DFT results

formula	space group	case	theory	remark	mean electron effective mass [electron masses]
GeMgO4Zn	Cm	-	WC	-	0.27
Cs3NaS4	Immm	-	MS2	-	0.58
wolframite-type MgMoO4	P2/c	-	TASK	-	2.01
Li2Se2Sr	P-3m1	-	LDA (VWN)	-	0.62
Cd5Mg3S7Te	Cm	-	SG4	-	0.18
COSe	R3m	-	TASK	doubtful	2.69
ordered Na0.5Li0.5BC	P-6m2	+2% uniaxial strain along [0001]	MS2	-	1.13
Se2Si	P-3m1	+2.25% biaxial strain in the (0001) plane	r2SCAN+rVV10	-	0.32
Be2Cd3STe4	Cm	-	r2SCAN+D3(BJ)	-	0.17
Bi2O6Sr	P-31m	-	MS-PBEl	-	0.42
Tl2SnF2Cl4	C2/m	+1% biaxial strain in the (001) plane	r2SCAN+rVV10	-	0.81
ZnInPTe	R3m	-	N12	-	0.08
Au2CdSiSe4	Pmn21	-	vdW-DF	-	0.45
CaZrPb2O6	P4mm	-	LDA+U	-	0.31
CuMg2S4Sc	I-42m	-	HSE06	-	0.89
CuAlTe2	I-42d	-1.5% uniaxial strain along [001]	PBEsol	-	0.10